Computed values

V_O with added N near the a-SiO2/a-InGaZnO4 interface, at a depth of 0.7 Å in amorphous InGaZnO4 from interface 2 by hybrid DFT (HSE06) (remark: one site in one model; a lower structure may be missing; not checked against measurements) → reaction energy of passivation with N2 as the atomic reservoir, E_F at midgap of amorphous InGaZnO4 (negative if exothermic) 2.95 eV, passivation reaction energy with NH3 as source and 3/2 H2 as by-product, E_F at mid-gap of amorphous InGaZnO4 (negative if exothermic) 4.06 eV